Calculations on the (20-21) surface of Tb2PtGe3 (P6/mmm) with DFT (r2SCAN) yield a work function Φ of 3.83 eV.
With DFT (r2SCAN), we obtain for a (100)-oriented C15 Rh₂Sr surface a work function Φ of 3.17 eV.
Calculations on a (101)-oriented intermetallic ZrIr surface (Cmcm) with DFT (r2SCAN) yield a work function Φ of 3.89 eV.
Calculations on a (010)-oriented ZrGa2-type Al₂Ti surface with DFT (r2SCAN) yield a work function Φ of 4.32 eV.
Calculations on the (3-2-12) surface of Mn4Co3 (R-3) with DFT (r2SCAN) yield a work function Φ of 4.51 eV.
Calculations on the (110) facet of calcium palladium oxide CaPd₃O₄ (Pm3̄n) with DFT (r2SCAN) yield a work function Φ of 4.29 eV.
With DFT (r2SCAN), we obtain for a (100)-oriented In₄GeS₃ surface (I4/mmm) a work function Φ of 4.21 eV.
With DFT (r2SCAN), we obtain for a (213̄0)-oriented NiAs-type MnSb surface a work function Φ of 4.47 eV.
Calculations on a (110)-oriented intermetallic Ta₅Mn₄Ru surface (P4/mmm) (non-spin-polarized) with DFT (r2SCAN) yield a work function Φ of 4.73 eV.
Calculations on a (010)-oriented intermetallic Mn₅Fe surface (Cmmm) with DFT (r2SCAN) yield a work function Φ of 4.04 eV.
With DFT (r2SCAN), we obtain for a (023)-oriented Sc₄SiS₂ surface (Cmcm) a work function Φ of 3.14 eV.
Calculations on the (102) surface of TlCu4S3 (P4/mmm) with DFT (r2SCAN) yield a work function Φ of 4.90 eV.